Crystal; Space group; Functional; Remark; Mixing energy relative to WMoO6 and TeMoO6 in the Imma structure [meV per atom]
WTeMo2O12; Imm2; PET-MAD-S 1.6 (machine-learned potential); doubtful: the cell and its end members may not have kept one structure; 2.563